Simulation summary

The reaction Si-C + H2O → Si-OH + H-C of one molecule with one Si-C bond in hydrogenated amorphous silicon carbide (SiC:H) with 42% H (modelled as Si40C44H60) (at one 1.91 Å bond picked for a low product, with the attacked Si bonded to 1 H and 3 C, and the leaving C to 1 H and 3 Si at angles of 101°, 103° and 131° to the bond) was studied in rev-vdW-DF2 on r2SCAN+rVV10 geometries (remark: not checked against measurements; the glass is a bond-switching model), where its encounter complex energy relative to the infinitely separated molecule and glass equals -0.08 eV.
a single gas-phase pair of neutral Co and W atoms (lowest electronic state found, head-on collision, by centre-of-mass energy) was studied in scalar-relativistic r2SCAN (remark: not checked against measurements; r2SCAN's free Co atom has a configuration that isn't the lowest in CCSD(T); lacks spin-orbit coupling, which matters here), where its apsis of the collision at 1 eV equals 1.648 Å, its apsis of the collision at 3 eV equals 1.570 Å, its apsis of the collision at 10 eV equals 1.430 Å, its apsis of the collision at 30 eV equals 1.261 Å and its apsis of the collision at 100 eV equals 1.047 Å.
the bond scission of adsorbed CH3CHC that gives CH2CHC* and H* on cobalt (0001) was studied in harmonic transition-state theory on RPBE//rev-vdW-DF2, where its 200 °C forward rate constant, log10(k/s⁻¹) equals 2.0, its 300 °C forward rate constant, log10(k/s⁻¹) equals 3.9, its 400 °C forward rate constant, log10(k/s⁻¹) equals 5.2 and its log10 of the reverse rate coefficient in s⁻¹ per surface site at 300 °C, for unit coverages of the reacting species equals 6.6.
The recoil ejection of H from the surface of (100)-oriented Si (2×1 reconstruction, starting termination of one H per dimer atom, subsequent HCl uptake of 0.8 nm⁻²) (kick along the outward normal to the H atom, which has 1 H-Si bond to the surface and lies 0.49 Å below the highest atom, 1.18 nm² cell at 0 K) was studied in PBEsol on r2SCAN geometries (remark: the same calculation in r2SCAN missed its lab check on differences between elements' cohesive energies), where its frozen-geometry removal energy E_rem of neutral H equals 3.50 eV.
gaseous W(CF3)Cl5 (name: pentachloro(trifluoromethyl)tungsten) was studied in ωB97X-D3(BJ), where its largest ∠Cl–W–Cl equals 172 degrees.
Within r2SCAN on r2SCAN+rVV10 geometries, a C atom (in C5H5Mg; bonded to H, 2 C and Mg; one of 5 alike) of reacted MgCp2 (split into C5H5Mg (on Ni) and C5H5 (on Ni and Si)) on bare NiSi(010), in the setting Pnma, whose b is the shortest axis (coverage 0.89 per nm²) (remark: the thin slab distorts; the surface is metastable, as it has a lower form; other products may be lower; a charge-transfer final state, so the main line may lie higher) is found to have an atoms-in-molecules (AIM) charge on C with the core vacancy present and its charge counted of -1.28 e and a screening electrons gained by the adsorbate with the core hole (Bader count, which overstates charge transfer) of 0.48.
An O atom (neighbours Ga at 1.91 Å (which has 3 O), Zn at 2.00 Å (5 O), In at 2.17 Å (5 O), In at 2.33 Å (5 O); 3.26 Å from the defect) at an O vacancy (charge +1; the missing O was bonded to 2 In and 1 Ga; nearest metals Ga at 2.0 Å, In at 2.3 Å, In at 2.7 Å, Zn at 3.6 Å and Ga at 3.8 Å) in amorphous In-Ga-Zn-O (In:Ga:Zn = 10:1:1) was studied in HSE06 on r2SCAN geometries (remark: a learned potential made the glass; this form is never the stable one in HSE06), where its l = 0 component of the spin population in the atom's PAW augmentation sphere equals 0.005 electrons and its p-orbital spin population in the atom's PAW sphere equals 0.026 electrons.
the first transition state in the aqueous cleavage of the Si-O bond of Si(OH)F2-OSiH3 (a cluster model of SiO2) by F⁻ (1 further explicit water, etchant at 1 mol/L, associative path; at this point: Si-F forms) was studied in B3LYP-D4/C-PCM, where its distance between the central Si and the leaving O equals 1.607 Å, its magnitude of the imaginary wavenumber equals 122 cm^-1, its bond-forming Si–F distance equals 2.542 Å and its angle between the incoming and leaving groups at the reaction center equals 79 degrees.
gaseous TaCl3 (name: tantalum trichloride) was studied in ωB97M-V without VV10//ωB97X-D3(BJ) (remark: not checked against measurements; a ground state's spin is unsure; spin-contaminated), where its mean electronic polarisability at zero frequency equals 13.2 Å3.
An O atom (bonded to 1 In, 1 Ga and 1 Zn; 2.89 Å from the defect) at interstitial H (charge +1; as a hydroxyl; nearest metals Zn at 2.4 Å, Zn at 2.4 Å, In at 2.5 Å, Ga at 2.6 Å and Ga at 2.9 Å) in a-InGaZnO4 (cooling rate 3 K/ps) was studied in DFT (r2SCAN) (remark: not checked against measurements; a learned potential made the glass; includes a lasting rearrangement of the glass; without the cell's charged background, about 0.2 eV higher per unit of positive charge; with the core hole its sign may differ), where its initial-state chemical shift of the O 1s binding energy from its mean in the defect-free film equals -0.38 eV and its O 1s BE shift (initial state only, same atom, defective minus pristine) equals -0.01 eV.
oxygen interstitial defect in a-In-Zn-O, In/Zn = 2/1 (mean over sites) was studied in HISS (remark: a learned potential made the glass; not checked against measurements, and a related check on crystals missed), where its trap depth E_c − E_t (0/-2) equals 0.96 eV and its trap level E_t − E_v (0/-2) equals 1.83 eV.
Within r2SCAN with HSE06 band edges, erbium at the germanium position in tetragonal GeSi3 (P-4m2) (an ordered alloy) (remark: this method missed its lab check) is found to have a highest stable charge state of 1 e and a q_min (lowest stable charge state) of -1 e.
Within LAK on r2SCAN geometries, an O atom (bonded to 2 In, 1 Ga and 1 Zn at 1.91 to 2.53 Å) in amorphous In-Ga-Zn oxide (In:Ga:Zn = 2:1:1) (defect-free, quenched sample 1) (remark: such values missed their lab check; a learned potential made the glass) is found to have a C_Q (e²qQ/h) of ¹⁷O of 4.18 MHz.
The reaction O-H* + HfCp(OMe)3 → O-Hf(OMe)3* + CpH (HfCp(OMe)3 = (cyclopentadienyl)trimethoxohafnium) on amorphous Ta2O5 film surface with an areal OH density of 4.7/nm² (1.27 nm² cell) was studied in optB88-vdW//r2SCAN+rVV10 (remark: r2SCAN+rVV10 missed its lab check on barriers; one patch of a glass that a learned potential made; the slab has a lower form), where its E_TS relative to the separated reactants equals -1.44 eV.
Within RPBE on r2SCAN+rVV10 geometries, one Pd atom on free-standing graphene with a divacancy (remark: the same calculation in r2SCAN+rVV10 missed its lab check) is found to have an E_sheet + E_free atom − E_sheet+atom at the most stable site of 3.05 eV, an energy of the transition state for crossing the sheet, with the free atom as zero of -2.86 eV, a ΔE at the most stable site, relative to an adatom on the defect-free sheet of -2.39 eV and a saddle-point energy for permeation through the sheet, relative to an adatom on the pristine sheet of -2.21 eV.
the gas-phase reaction Si(NHiPr)(NMe2)3 → Si(NMe2)3 + NHiPr was studied in a collision-limit estimate on CCSD(T)//PBE0-D3(BJ) (remark: not checked against measurements), where its log₁₀ of the upper-bound high-pressure-limit rate coefficient in s⁻¹ at 200 °C equals -27.6, its log₁₀ of the upper-bound high-pressure-limit rate coefficient in s⁻¹ at 300 °C equals -19.0 and its log₁₀ of the upper-bound high-pressure-limit rate coefficient in s⁻¹ at 400 °C equals -13.0.
the aqueous cleavage of the Si-H bond of Si(SiH3)(CH3)(OH)-H (a cluster model of silicon with carbon) by F⁻ (3 further explicit waters, etchant at 1 mol/L, an alternative to the lowest path found, associative path) was studied in PBE0-D3(BJ)/SMD//B3LYP-D4 (remark: this method missed its lab check), where its Gibbs free energy barrier at 25 °C (largest rise from the reactants or any preceding minimum) equals 81.8 kJ mol⁻¹.
Within DFT (LDA), AA-stacked bilayer MoSe2 (parallel, AbA AbA) (at -2% biaxial strain, sites lettered from the bottom, anions in capitals) (remark: not checked against measurements) is found to have a relative energy with respect to AbA BcB stacking of 66.87 meV per unit cell and an interlayer spacing d (between the facing atomic planes) of 3.813 Å.
Within harmonic transition-state theory on RPBE//rev-vdW-DF2, the reaction 2 NH2* → NH3* + NH* on N/Ti-terminated TiN(100) (remark: a lower minimum than the products' lies just after the saddle) is found to have a log10 of the reverse rate coefficient in s⁻¹ per surface site at 300 °C, for unit coverages of the reacting species of 12.7.
Tricarbonyl(trimethylenemethane)ruthenium adsorbed on a full inhibitor layer of acetic acid (bound by AcOH + OH* → C2H3O2* + H2O; 6.7 per nm²) on amorphous HfO2 film surface with an areal OH density of 6.7/nm² (1.19 nm² cell) was studied in ωB97M-V//r2SCAN+rVV10 (remark: not checked against measurements; one patch of a glass that a learned potential made), where its E_ads of the molecule (negative = bound) equals -0.69 eV.
Within r2SCAN+rVV10//rev-vdW-DF2, the reaction MoH2Cp2* → MoH2(Cp)* + (Cp)* on Mo(110) precovered with 1.1 (Cp) per nm² (1.75 nm² cell) (remark: the same calculation in rev-vdW-DF2 missed its lab check on clean surfaces' barriers; it may split as it lands; the barrier may be far too high, as the path may not begin at the reactant's lowest pose) is found to have an activation barrier relative to the adsorbed reactant of 0.46 eV.
P at the [1-210](10-13) STGB in hcp Ru (tilt axis [1-210], boundary plane (10-13)) (most stable interstitial site, one solute atom per 0.67 nm²) was studied in DFT (r2SCAN) (remark: this method missed its lab check), where its ΔE_seg (bulk Ru substitutional reference, negative = exothermic segregation) equals -0.85 eV.
Within LAK on r2SCAN geometries, a Ga atom (neighbours O at 1.90, 1.92, 1.95 and 2.02 Å; nearest metal Ga at 2.69 Å; 1.82 Å from the defect) with the most spin in its sphere at an O vacancy holding one H (charge 0; as H on metal; the missing O was bonded to 3 Ga; nearest metals Ga at 1.8 Å, Ga at 2.0 Å, Ga at 2.1 Å, Ga at 3.2 Å and Ga at 3.4 Å) in amorphous Ga2O3 (remark: not checked against measurements; a learned potential made the glass; the isotropic part lacks core polarization; this form is never the stable one in HSE06) is found to have an isotropic hyperfine coupling a_iso of gallium-69 of 2084 MHz, a ⁶⁹Ga hyperfine tensor eigenvalue closest to zero of 2014 MHz, a gallium-69 principal hyperfine parameter A of intermediate magnitude of 2017 MHz and a ⁶⁹Ga hyperfine coupling A_zz (largest-magnitude principal value) of 2222 MHz.
Within DFT (r2SCAN), an In atom (bonded to 5 O; to 6 O without the defect; 2.31 Å from the defect) at an O vacancy holding one H (charge +1; as H on metal; the missing O was bonded to 4 In; nearest metals In at 2.1 Å, In at 2.2 Å, In at 2.3 Å, In at 3.0 Å and Ga at 3.3 Å) in amorphous indium-gallium oxide (3:1 In:Ga) (remark: such values missed their lab check, which had only other elements; a learned potential made the glass; the sign means little, as η is near 1) is found to have a ¹¹⁵In quadrupolar coupling constant C_Q of 131 MHz and an asymmetry parameter of the nuclear quadrupole interaction of 0.92.